Simulation summary

Calculations on Ti6CuAl2 in No. 189 with r²SCAN yield a density of states within about 0.4 eV of the Fermi energy of 1.018 states/eV per atom, an isotropic shear modulus μ (Hill approximation) of 71.10 GPa, a VRH Young's modulus of 179.9 GPa, a C11 of 223.2 GPa, a C12 of 95.77 GPa and a C13 of 76.77 GPa. Calculations on the point defect Au_Zn (site 3 of 3) in Ca2PdZn4Si3 in No. 115 (1 in 12) with r²SCAN yield a density of states within about 0.4 eV of the Fermi energy of 0.297 states/eV per atom. Calculations on the neutral point defect Sn_Hf in HfSnS2Te2 in No. 156 (24-atom cell) with r2SCAN+D3(BJ) yield a density of states within about 0.4 eV of the Fermi energy of 0.239 states/eV per atom. Calculations on the neutral point defect O_i in CaSb3 in No. 12 (32-atom cell) with r2SCAN+D3(BJ)-ATM (remark: doubtful: the cells may differ in a second way, such as a distortion that only some of them made, so their differences needn't come from the stated change) yield a density of states within about 0.4 eV of the Fermi energy of 0.124 states/eV per atom. Calculations on ScHf5Si4 in No. 83 with HSE06 yield a density of states within about 0.4 eV of the Fermi energy of 0.536 states/eV per atom. With r²SCAN, we obtain for Sc6Zr3S2O in C2/m a density of states within about 0.4 eV of the Fermi energy of 0.883 states/eV per atom and a mixing enthalpy with respect to Cmmm Sc2ZrO and Cmmm Sc2ZrS of 21.72 meV/atom. With TM, we obtain for Sr3Pd4Sb4 in Pmmm a density of states within about 0.4 eV of the Fermi energy of 0.347 states/eV per atom. With rev-vdW-DF2, we obtain for the point defect As_Sn (next to 6 Nb and 6 Sn) in Nb3TiC2Sn2 in No. 156 (1 in 8) a density of states within about 0.4 eV of the Fermi energy of 0.501 states/eV per atom.